* low quartz (silicon dioxide), (P<sub>Si</sub>–V<sub>Si</sub>) defect complex, net spin 1 μB at charge 0 and 0 μB at charge -1, in a metastable form at charge -1: HISS (remark: such values missed their lab check) vertical transition energy for radiative electron capture, initial charge state 0 1.46 eV, vertical absorption energy for exciting an electron from the defect at charge -1 to the conduction band 6.03 eV, vertical emission energy for radiative hole capture at charge state -1 2.95 eV, vertical photoionisation energy for hole release from charge state 0 7.51 eV
* hexagonal lanthana, Sb<sub>La</sub> center, net spin 1 μB at charge -1 and 0 μB at charge -2, in a metastable form at charge -2: DFT (r2SCAN) (remark: one charge is never the lowest (negative U); the host also self-traps holes; such energies were too low in their lab check) vertical emission energy for radiative hole capture at charge state -2 1.97 eV
* HfZrO4 in Pc, Sb on Hf's site, net spin 1 μB at charge -2 and 0 μB at charge -3, in a metastable form at charge -2: DD-r²SCAN (remark: one charge is never the lowest (negative U); the same atoms are lower as another defect; such values missed their lab check) vertical transition energy for radiative electron capture, initial charge state -2 0.21 eV, vertical absorption energy for exciting an electron from the defect at charge -3 to the conduction band 2.46 eV
* cubic diamond (carbon), Li<sub>C</sub> center, net spin 2 μB at charge -1 and 1 μB at charge -2: hybrid DFT (HSE06) (remark: such energies were too low in their lab check) vertical transition energy for radiative electron capture, initial charge state -1 1.81 eV, vertical absorption energy for exciting an electron from the defect at charge -2 to the conduction band 2.16 eV, vertical emission energy for radiative hole capture at charge state -2 3.13 eV, vertical photoionisation energy for hole release from charge state -1 3.48 eV